formula, symmetry, theory, result
Mg₅In₄Sn₂, "Pbam, orthorhombic", r2SCAN, average Bader volume per Mg atom 8.3 Å^3; average Bader volume per In atom 35.1 Å^3; average Bader volume per Sn atom 40.7 Å^3
La₂(SeO₄)₃, "C2/c, monoclinic", r2SCAN shifted to the HSE06 gap, refractive index n for 589 nm light polarised at 4° to the c axis 1.72; refractive index nb at 589 nm 1.74; principal refractive index at 589 nm (axis close to the bc-plane normal) 1.75
ZrIrCuIn, "F-43m, cubic", r2SCAN, electronic density of states N(EF) with SO coupling 0.67 per eV per atom
Mg₂NiCl₆, "C2/m, monoclinic", r2SCAN+U+rVV10 shifted to the HSE06 gap, "E_onset (direct absorption, α = 1/μm) 4.68 eV; calculated onset–gap separation (E_onset − E_gap) 0.20 eV; E_onset (direct absorption, α = 10/μm) 5.13 eV; optical absorption coefficient for vertical transitions at a wavelength of 589 nm 0.00 per μm; maximum theoretical PV efficiency for a 0.5-micrometer-thick absorber (direct absorption only) 0.0 %"
Ca2UF8, I4/mmm, r2SCAN+U, E_hull 70 meV per atom; calculated density 4.70 g/cm^3
Cr₂NiIr₉, "P4/mmm, tetragonal", r2SCAN, log-log slope of magnetic moment versus volume 3.03; B 311 GPa
La₃In₃Al₂, "Cmcm, orthorhombic", r2SCAN, density of states at the Fermi level 0.33 per eV per atom
LaPd₆Cu₆, "Immm, orthorhombic", r2SCAN, EFG Vzz (La) 0.73 ×10²¹ V/m²; ηQ(La) 0.50; absolute value of the nuclear quadrupole coupling constant of lanthanum 3.62 MHz; highest La NQR frequency 0.756 MHz
LiAg₅Br₆, "P3m1, trigonal", r2SCAN+rVV10, effective mass of electrons in the (001) plane 0.34 m₀; c-axis electron effective mass 0.46 m₀
Ba2In6Ge3, P-62m, r2SCAN, partial DOS of Ba 5d states at EF per eV and Ba atom 0.40; partial DOS of In 5s states at EF per eV and In atom 0.17; partial DOS of In 5p states at EF per eV and In atom 0.25; partial DOS of Ge 4s states at EF per eV and Ge atom 0.096; partial DOS of Ge 4p states at EF per eV and Ge atom 0.40
Y₃Mg₂Ga, "P-3m1, trigonal", r2SCAN, CIELAB lightness L* 78; a* 0.00; yellowness (b*) -2; C*ab 2
Ag₃FeCl₂F₆, "C2/m, monoclinic", r2SCAN+U, partial DOS of Ag 4d states at EF per eV and Ag atom 0.39; partial DOS of Fe 3d states at EF per eV and Fe atom 0.018; partial DOS of Cl 3p states at EF per eV and Cl atom 0.34; partial DOS of F 2p states at EF per eV and F atom 0.072